Simulation summary

formula, space group, functional, states at the Fermi level [per eV per atom]
LaRh₂In₂, No. 129, r2SCAN meta-GGA, 0.50
Mg2Cu3Si, P63/mmc, r2SCAN meta-GGA, 0.21